Simulation summary

lithium aluminum disulfide (LiAlS₂) [R-3m] by r2SCAN -> CBM effective mass 0.52 m_e
SiGe [P-6m2] by PBEsol -> CBM effective mass 0.31 m_e
Br2 Cl4 Hf3 [P3m1], -2.25% biaxial strain parallel to (0001) by rev-vdW-DF2 -> CBM effective mass 0.49 m_e
Ga1 In2 S1 Se2 [P3m1] by r2SCAN+D3(BJ) -> CBM effective mass 0.14 m_e
C₆H₁₆O₁₄ [P-1], at 4 GPa by r2SCAN+D3(BJ) -> CBM effective mass 0.68 m_e
C14H26NiO6 [P-1] by PBEsol+SOC (remark: doubtful) -> CBM effective mass 8.76 m_e
Al6 Ba4 O12 Te1 [I-43m], keeping the Sr₄Al₆O₁₂Te lattice by PBEsol -> CBM effective mass 0.37 m_e
MgAl2SiO6 [R3] by r2SCAN -> CBM effective mass 0.40 m_e
BeTe [F-43m], +1.2% uniaxial strain along [110] by HSE06 -> CBM effective mass 0.35 m_e
Cl2 F1 La1 [R3m], uniaxially strained by +1.5% along [1-100] by HSE06+D3 (remark: doubtful: the cell may not be fully relaxed) -> CBM effective mass 1.30 m_e
Ir4 S3 Sb4 Te1 [R3] by PBEsol -> CBM effective mass 0.67 m_e
Ge1 Na6 O8 S1 [I4₁/amd] by r2SCAN -> CBM effective mass 0.53 m_e
lithium cyanide (LiCN) [Pnma] by HSE06 -> CBM effective mass 1.33 m_e
C₂H₄N₂S₂ [P2₁/c], at 1 GPa by vdW-DF2 -> CBM effective mass 1.64 m_e
SbInO3 [Pnma] by PBEsol -> CBM effective mass 0.62 m_e
C₈H₈OSe₂ [P-1], at 2 GPa by BEEF-vdW (remark: doubtful) -> CBM effective mass 4.47 m_e